Computed values

Sr4PBr5 (space group C2/m) was studied in hybrid DFT (HSE06), where its average bond length from Sr to its 6 closest atoms equals 3.112 Å. Within DFT (r2SCAN), orthorhombic Sr2Ba2Se3Te (space group Pmmm, No. 47) is found to have an average bond length from Sr to its 6 closest atoms of 3.298 Å. monoclinic MgSrP2O7 (space group C2, No. 5) was studied in DFT-PBEsol, where its average bond length from Sr to its 6 closest atoms equals 2.494 Å and its average bond length from Mg to its 6 closest atoms equals 2.133 Å. orthorhombic Sr5Ba3S8 (space group Amm2, No. 38) was studied in hybrid DFT (HSE06), where its average bond length from Sr to its 6 closest atoms equals 3.081 Å. Within HSE06+D3, monoclinic Sr5BaS3I6 (space group Cm, No. 8) is found to have an average bond length from Sr to its 6 closest atoms of 3.165 Å and an average bond length from Ba to its 6 closest atoms of 3.289 Å. orthorhombic Sr3BaSe3Te (space group Immm, No. 71) was studied in hybrid DFT (HSE06), where its average bond length from Sr to its 6 closest atoms equals 3.238 Å. BaSr3SeTe3 (space group Amm2) was studied in DFT (r2SCAN), where its average bond length from Sr to its 6 closest atoms equals 3.331 Å. Within DFT (r2SCAN), orthorhombic Cu2La2SrBaS6 (space group Amm2, No. 38) is found to have an average bond length from Sr to its 6 closest atoms of 3.098 Å. monoclinic Tl4SrBaO4 (space group P2/m, No. 10) was studied in r2SCAN+D3(BJ), where its average bond length from Sr to its 6 closest atoms equals 2.552 Å and its average bond length from Ba to its 6 closest atoms equals 2.649 Å. monoclinic Cd4SrBa3Sb4Br4 (space group Pm, No. 6) was studied in DFT-PBEsol, where its average bond length from Sr to its 6 closest atoms equals 3.200 Å and its average bond length from Ba to its 6 closest atoms equals 3.325 Å. monoclinic AgLaSrTe3 (space group P21/m, No. 11) was studied in DFT (r2SCAN), where its average bond length from Sr to its 6 closest atoms equals 3.306 Å. SrCa5SeTe5 (space group Cm) was studied in hybrid DFT (HSE06), where its average bond length from Sr to its 6 closest atoms equals 3.255 Å and its average bond length from Ca to its 6 closest atoms equals 3.171 Å.